Calculated properties

| formula | space group | functional | reflectance at 58.4 nm by TDDFT [%] | reflectance at 30.4 nm by TDDFT [%] | depth of absorption at 58.4 nm by TDDFT [nm] | depth of absorption at 30.4 nm by TDDFT [nm] |
|---|---|---|---|---|---|---|
| Tc-Ir compound TcIr2 | Cmcm, No. 63 | LDA | 36.2 | 1.48 | 3.6 | 12.1 |
| Mo2H | P-31m | LDA | 43.2 | 5.78 | 5.2 | 4.9 |